When CaCdAl8O14 [C2, no. 5] is calculated with DFT (PBEsol), the bulk modulus is 127 GPa. When ZrWCoSi2 [I-4m2, no. 119] is calculated with DFT (PBEsol), the bulk modulus is 192 GPa. We ran DFT (PBEsol) on Tl2PdHgBr6 [C2/m] and found that its bulk modulus is 15 GPa. We ran DFT (PBEsol) on Rb3LuBr6 [R-3, no. 148] and found that its bulk modulus is 12 GPa. We ran PET-MAD-S 1.6 (machine-learned potential) on TiAg2 [P4/nmm] and found that its bulk modulus is 104 GPa. When HfSn2S6 [R-3, no. 148] is calculated with rVV10, the bulk modulus is 35 GPa. We ran DFT (PBEsol) on ordered KLi2As0.5Sb0.5 [Pmm2, no. 25] and found that its bulk modulus is 19 GPa. When PdIr7Si4 [I-42m, no. 121] is calculated with DFT (PBEsol), the bulk modulus is 263 GPa. We ran DFT (PBEsol) on Rb2CdZnBi2 [P-6m2] and found that its bulk modulus is 21 GPa. We ran PET-MAD-S 1.6+D3(BJ) (machine-learned potential) on Mg2PH [R-3m, no. 166] and found that its bulk modulus is 49 GPa. When ordered Al0.5Ga1.5CO [Fmm2, no. 42] is calculated with DFT (PBEsol), the bulk modulus is 149 GPa. We ran PET-OMat-S+D3(BJ) (machine-learned potential) on Ba2TlInSb2 [Cm, no. 8] and found that its bulk modulus is 29 GPa.